| crystal | case | functional | remark | SAM thickness (uncoated surface's top atom to molecules' top atom, H atoms excluded) [Å] |
|---|---|---|---|---|
| pristine (0001) facet of Ru | ordered monolayer of the alcohol C8H18O (R-OH → RO* + ½ H2, R = octyl), 3.97 molecules/nm², 1 per cell | rev-vdW-DF2 | this kind of calculation missed its lab check | 9.0 |